Simulation summary

formula	space group	case	functional	remark	⁵⁵Mn principal hyperfine coupling constant of smallest magnitude [MHz]	⁵⁵Mn principal hyperfine coupling constant of intermediate magnitude [MHz]	⁵⁵Mn hyperfine matrix eigenvalue with the largest absolute value [MHz]	core-polarisation part of the ⁵⁵Mn Fermi contact term [MHz]
wurtzite GaN	P63mc	Mn at the Ga position complexed with a N-site vacancy (Mn_{Ga}–V_{N}), charge +3, spin 2, about Cs symmetry, nucleus: Mn with 3 N at 1.88 to 1.91 Å, part of the defect and with the most spin	HSE06	transition-metal guests' couplings missed their lab check; the orbital term is left out, and may be large	34.4	54.5	99.6	-232